With r²SCAN+SOC, we obtain for rhombohedral F6 Na3 Zn1 (space group R3) (in the Na₃HgF₆ lattice) (remark: doubtful: the average over energy may be far from the value at the Fermi level itself, and can even change the other way) a density of electronic states g(E) within roughly 0.2 eV on either side of the Fermi level of 1.037 states/eV per atom. With r²SCAN, we obtain for CsZn4BiAs2 (space group P4/mmm) (+2% uniaxial strain along [001]) a lowest optical phonon frequency at Γ (imaginary shown as negative) of -41.43 cm⁻¹. Calculations on WSnO4 (space group Pnna) (+2.25% biaxial strain in the (100) plane, other dimensions held) with r²SCAN yield an E_strain of 8.615 meV per atom and a mean biaxial stress (tension positive) of 4.246 GPa. Calculations on monoclinic Cd4 Mg2 S1 Se3 Te2 (space group C2) with r²SCAN yield a mh* (harmonic average over directions) of 0.345 mₑ. With r²SCAN, we obtain for La2AlSi2 (space group Immm) a density of electronic states g(E) within roughly 0.2 eV on either side of the Fermi level of 0.665 states/eV per atom, an unscreened plasma energy averaged over polarisation directions of 3.556 eV and a ρ × λ (directional average) of 17.83 10⁻¹⁶ Ω m². Calculations on Sr3Al2As3P (space group C2) (-2.4% uniaxial strain along [100]) with HSE06 yield a calculated VBM–CBM gap of 1.9 eV. With PBEsol, we obtain for Li2TlAsI6 (space group R-3) a K0 of 13 GPa. With r²SCAN, we obtain for hexagonal Al1 Ti2 (space group P6₃/mmc) an E_form of -0.4 eV atom⁻¹. Calculations on tetragonal Al1 Cs1 F4 (space group P4/mmm) with r²SCAN yield a lattice constant a of 3.720 Å, a c-axis lattice parameter of 6.493 Å, a mass density of 4.358 g/cm3, a mean nearest-neighbor separation of 2.002 Å and a mean Al–neighbor distance (6 nearest neighbors) of 1.825 Å. Calculations on orthorhombic B2 C1 Ta2 W1 (space group Amm2) with HISS+SOC yield a density of electronic states g(E) within roughly 0.2 eV on either side of the Fermi level of 0.362 states/eV per atom. Calculations on tetragonal Al4 Hf1 Ir5 (space group P4/mmm) with optB88-vdW yield a density of electronic states g(E) within roughly 0.2 eV on either side of the Fermi level of 0.227 states/eV per atom. With r²SCAN, we obtain for monoclinic Cs2 K1 La3 Se5 Te1 (space group Cm) a mean Te–neighbor distance (3 nearest neighbors) of 3.257 Å and a mean Se–neighbor distance (3 nearest neighbors) of 3.045 Å. With PBEsol, we obtain for Y2In2Se (space group R-3m) a room-temperature resistivity of 35 μΩ-cm. With r²SCAN+rVV10, we obtain for tetragonal Al1 Nb3 (space group P4/mmm) a density of electronic states g(E) within roughly 0.4 eV on either side of the Fermi level of 0.659 states/eV per atom. Calculations on hexagonal Cd1 P1 Rb1 (space group P6̄m2) with r²SCAN (remark: without LO-TO splitting) yield a top zone-centre optical mode of 270 cm⁻¹. Calculations on tetragonal Bi2 Li2 O2 S1 Se1 (space group P4mm) with HSE06+D3(BJ) (remark: doubtful: it includes the strain energy of another functional's geometry) yield an E_form of -1.2 eV atom⁻¹. Calculations on La2Zr2O7 (space group C2/m) with PBEsol yield a Debye temperature ΘD from the average sound velocity of 278.7 K. With r²SCAN+SOC, we obtain for monoclinic Ti1 V5 (space group P2/m) a V/N of 14 Å3/atom. With HSE06, we obtain for tetragonal Ag1 As1 Cu2 Te4 (space group I4̄2m) a V/N of 28 Å3/atom. With LDA, we obtain for monoclinic ordered TlBr₀.₆I₀.₄ (space group C2/m) a V/N of 36 Å3/atom. Calculations on Mg2Cd3Se2Te3 (space group Imm2) with TASK yield an electron effective mass m* of 0.22 mₑ. Calculations on cubic Ag1 In1 La1 Sr1 (space group F4̄3m) with HSE06 yield a density of electronic states g(E) within roughly 0.2 eV on either side of the Fermi level of 0.592 states/eV per atom and a ⟨vF⟩ of 5.067 10⁵ m/s. With HSE06, we obtain for orthorhombic Ni2 W1 (space group Immm) (in the WPt₂ lattice) (remark: without LO-TO splitting) a top zone-centre optical mode of 164 cm⁻¹. With r²SCAN, we obtain for orthorhombic B2 Fe1 Mn1 (space group Amm2) (+4.5% (001) biaxial strain) a density of electronic states g(E) within roughly 0.2 eV on either side of the Fermi level of 0.319 states/eV per atom, a ⟨vF⟩ of 4.229 10⁵ m/s, a spin polarization near the Fermi level of -11.66 %, a largest on-site spin moment of 2.702 μ_B, an E_strain of 52.04 meV per atom and a mean biaxial stress (tension positive) of 20.79 GPa.